Compound; Functional; Remark; Result
lone Co adatom on the Mo-alloyed Ta(110) surface, with Mo in 25% of top-layer sites; transition-state theory on RPBE with r2SCAN+rVV10's prefactor; "not checked against measurements; functionals disagree on its spin; the added element's arrangement is assumed"; "rate per path of hopping in the easiest direction (25 °C) 57 s⁻¹; rate per path of hopping in the easiest direction (100 °C) 8000 s⁻¹; rate per path of hopping in the easiest direction (250 °C) 2.3e+06 s⁻¹; rate per path of hopping in the easiest direction (400 °C) 5.1e+07 s⁻¹"
single O adatom on bare CoSi2(111), ending in a Si-Co-Si trilayer; transition-state theory on r2SCAN+rVV10; this method missed its lab check on barriers; "rate per path of hopping in the easiest direction (25 °C) 8100 s⁻¹; rate per path of hopping in the easiest direction (100 °C) 550000 s⁻¹; rate per path of hopping in the easiest direction (250 °C) 6.8e+07 s⁻¹; rate per path of hopping in the easiest direction (400 °C) 9.8e+08 s⁻¹"
a single W adatom on Cu(100) with Pt in a quarter of its top layer; transition-state theory on RPBE; "not checked against measurements; the search for paths was incomplete; a lower route may have been missed; a lower site may have been missed; the adatom is metastable, as it's lower once it enters or rearranges the surface; a saddle lies slightly off the traced path; functionals disagree on its spin; the added element's arrangement is assumed; the prefactor is assumed, and may be tenfold off"; "rate per path of hopping in the easiest direction (25 °C) 1.5 s⁻¹; rate per path of hopping in the easiest direction (100 °C) 650 s⁻¹; rate per path of hopping in the easiest direction (250 °C) 710000 s⁻¹; rate per path of hopping in the easiest direction (400 °C) 3.6e+07 s⁻¹"
Ir/Ni(111) (single adatom, 1.5% biaxial tensile strain); transition-state theory on RPBE; "not checked against measurements; only a scale, as the barrier is under 3 kT"; "rate per path of hopping in the easiest direction (25 °C) 1.1e+11 s⁻¹; rate per path of hopping in the easiest direction (100 °C) 2e+11 s⁻¹; rate per path of hopping in the easiest direction (250 °C) 3.8e+11 s⁻¹; rate per path of hopping in the easiest direction (400 °C) 5.5e+11 s⁻¹"
lone Co ad-atom directly on TaC(100), with no layer in between; transition-state theory on rev-vdW-DF2 with r2SCAN+rVV10's prefactor; "the same calculation in r2SCAN+rVV10 missed its lab check on barriers; functionals disagree on its spin; only a scale, as the barrier is under 3 kT"; "rate per path of hopping in the easiest direction (250 °C) 1e+11 s⁻¹; rate per path of hopping in the easiest direction (400 °C) 1.7e+11 s⁻¹"
a single Bi adatom on Pd(111); transition-state theory on PBEsol; "the same calculation in r2SCAN+rVV10 missed its lab check on barriers; only a scale, as the barrier is under 3 kT"; "rate per path of hopping in the easiest direction (250 °C) 1.1e+11 s⁻¹; rate per path of hopping in the easiest direction (400 °C) 1.9e+11 s⁻¹"
single Ta atom adsorbed on Hf(0001); transition-state theory on r2SCAN+rVV10 with PBEsol's prefactor; "this method missed its lab check on barriers; the slab's magnetism may be an artefact; only a scale, as the barrier is under 3 kT"; "rate per path of hopping in the easiest direction (100 °C) 1.2e+11 s⁻¹; rate per path of hopping in the easiest direction (250 °C) 2.4e+11 s⁻¹; rate per path of hopping in the easiest direction (400 °C) 3.5e+11 s⁻¹"
Ir/Au(111) (single adatom, 1.5% biaxial tensile strain); transition-state theory on PBEsol with r2SCAN+rVV10's prefactor; "not checked against measurements; functionals disagree on its spin; only a scale, as the barrier is under 3 kT"; rate per path of hopping in the easiest direction (400 °C) 1.5e+11 s⁻¹
single Ru adatom on monolayer h-BN under 1.5% of biaxial tension; transition-state theory on rev-vdW-DF2 with r2SCAN+rVV10's prefactor; the same calculation in r2SCAN+rVV10 missed its lab check on barriers; "rate per path of hopping in the easiest direction (25 °C) 900000 s⁻¹; rate per path of hopping in the easiest direction (100 °C) 1.9e+07 s⁻¹; rate per path of hopping in the easiest direction (250 °C) 5.9e+08 s⁻¹; rate per path of hopping in the easiest direction (400 °C) 4e+09 s⁻¹"
isolated Ag_ad on pseudomorphic Ag_2ML/Mo(110); transition-state theory on RPBE with r2SCAN+rVV10's prefactor; "not checked against measurements; the search for paths was incomplete; a lower route may have been missed; probably depends on the cell's size; the added element's arrangement is assumed; only a scale, as the barrier is under 3 kT"; rate per path of hopping in the easiest direction (400 °C) 1.3e+11 s⁻¹
single Zr atom adsorbed on W(100); transition-state theory on r2SCAN+rVV10; "this method missed its lab check on barriers; the slab's magnetism may be an artefact"; "rate per path of hopping in the easiest direction (25 °C) 5.1e-08 s⁻¹; rate per path of hopping in the easiest direction (100 °C) 0.00049 s⁻¹; rate per path of hopping in the easiest direction (250 °C) 17 s⁻¹; rate per path of hopping in the easiest direction (400 °C) 5600 s⁻¹"
single Si atom adsorbed on Rh(110); transition-state theory on RPBE with PBEsol's prefactor; the same calculation in r2SCAN+rVV10 missed its lab check on barriers; "rate per path of hopping in the easiest direction (25 °C) 7.7e+08 s⁻¹; rate per path of hopping in the easiest direction (100 °C) 4.1e+09 s⁻¹; rate per path of hopping in the easiest direction (250 °C) 2.7e+10 s⁻¹; rate per path of hopping in the easiest direction (400 °C) 7.8e+10 s⁻¹"
a single Ge adatom on Os(0001); transition-state theory on PBEsol with r2SCAN+rVV10's prefactor; the same calculation in r2SCAN+rVV10 missed its lab check on barriers; "rate per path of hopping in the easiest direction (25 °C) 1.8e+08 s⁻¹; rate per path of hopping in the easiest direction (100 °C) 1.2e+09 s⁻¹; rate per path of hopping in the easiest direction (250 °C) 1.2e+10 s⁻¹; rate per path of hopping in the easiest direction (400 °C) 4e+10 s⁻¹"
a single Mn adatom on Al(111) under 1.5% of biaxial compression; transition-state theory on r2SCAN+rVV10; "not checked against measurements; only a scale, as the barrier is under 3 kT"; "rate per path of hopping in the easiest direction (25 °C) 6.2e+11 s⁻¹; rate per path of hopping in the easiest direction (100 °C) 8.1e+11 s⁻¹; rate per path of hopping in the easiest direction (250 °C) 1.1e+12 s⁻¹; rate per path of hopping in the easiest direction (400 °C) 1.3e+12 s⁻¹"
single F atom adsorbed on Mg(0001); transition-state theory on PBEsol with r2SCAN+rVV10's prefactor; the same calculation in r2SCAN+rVV10 missed its lab check on barriers; "rate per path of hopping in the easiest direction (25 °C) 6.2e+08 s⁻¹; rate per path of hopping in the easiest direction (100 °C) 3.6e+09 s⁻¹; rate per path of hopping in the easiest direction (250 °C) 2.7e+10 s⁻¹; rate per path of hopping in the easiest direction (400 °C) 8.3e+10 s⁻¹"
lone N ad-atom directly on TiC(100), with no layer in between; transition-state theory on rev-vdW-DF2 with r2SCAN+rVV10's prefactor; the same calculation in r2SCAN+rVV10 missed its lab check on barriers; "rate per path of hopping in the easiest direction (25 °C) 7.2 s⁻¹; rate per path of hopping in the easiest direction (100 °C) 1700 s⁻¹; rate per path of hopping in the easiest direction (250 °C) 900000 s⁻¹; rate per path of hopping in the easiest direction (400 °C) 2.9e+07 s⁻¹"